Simulation summary

- RbNaTe (P4/nmm): PBEsol electron band mass 0.21 m₀
- Na₃Mg₂BiO₆ (#12): PBEsol electron band mass 0.40 m₀
- Cd₄PbS₅ (#160): PBEsol electron band mass 0.22 m₀
- KLi2BiS4 (I-42m): HSE06 electron band mass 0.67 m₀
- Cs6B2AsP3 (P1): TASK electron band mass 0.89 m₀
- Al₃As₂Sb (#156): r²SCAN electron band mass 0.33 m₀
- B1 strontium monoxide, at 12 GPa: PBEsol electron band mass 0.47 m₀; vs measured: SrO (Fm-3m) at ambient pressure: electron mass 0.77 m_e (polaron, Hall mobility)
- RbNaCa₂P₂ (#99): optB88-vdW (remark: doubtful) electron band mass 0.60 m₀
- Rb₃AuC₄N₄ (#161): r²SCAN (remark: doubtful: two programs disagree under PBEsol) electron band mass 2.22 m₀
- MgCd₂ZnTe₄ (#160): BEEF-vdW electron band mass 0.09 m₀
- Al4PAs2Sb (P-42m): vdW-DF3-opt2 electron band mass 0.18 m₀
- LiSbAs₂ (#122): PBEsol electron band mass 0.45 m₀
- SrLaLiSSe₂ (#63): vdW-DF-C09 electron band mass 0.50 m₀
- BaSn2S3 (I4/mmm): PBEsol (remark: doubtful: the gap is so narrow that the bands may be inverted) electron band mass 0.10 m₀
- AuRhS₂ (#166): PBEsol electron band mass 0.33 m₀
- Ba3SiSe2S2O (Cm): AK13 (remark: doubtful) electron band mass 1.00 m₀